Computed values

compound  space group  case  functional  remark  result
GaGeO₃  P3̄1m  temperature: 300  Boltzmann equation in PET-MAD, on a structure that the potential relaxed and DFT didn't  -  coherence (tunnelling) conductivity normalised to total κ_L at room temperature (BTE, MLIP force constants) 1.71 %; four-phonon scattering fraction for heat-carrying phonons at room temperature (BTE, MLIP) 3.1 %; phonon MFP at 50% of cumulative κ_L at room temperature from the Boltzmann transport equation with an MLIP 134.4 nm; κ_L along a at room temperature (MLIP, BTE) 26.20 W/(m·K); BTE-calculated LTC along the b axis at room temperature using a machine-learning force field (MLFF) 26.20 W/(m·K); lattice thermal conductivity κ_L in the c direction at room temperature from the phonon BTE with a machine learning interatomic potential 15.31 W/(m·K)
Ho₂O₂(SO₄)  C2/c  (310)-oriented surface  r²SCAN  4f levels left out  E_vac − E_VBM 7.03 eV
PbSb₂O₆  P3̄1m  (0001)-oriented surface  r²SCAN  -  E_vac − E_VBM 5.95 eV
Ta₂AsS₁₀  P2₁2₁2  -  r2SCAN+D4  -  shear modulus 10 GPa; Young's modulus (Y) 25 GPa
CeMn₂Si₂  I4/mmm  -  r²SCAN  -  volume 17.8 A^3/atom
Na5Fe3Sb2O10  P1  -  r2SCAN+U  the magnetic order is undecided  magnetic moment 0.20 μ_B/atom
Cu₄TiS₄  I4̄2m  -  HSE  -  calculated VBM–CBM gap 2.47 eV
ordered AgTe₀.₅S₁.₅  Cc  -  Boltzmann equation in r2SCAN  -  mean ratio of phonon line width to phonon frequency at room temperature (DFT-BTE, r2SCAN) 11.75 %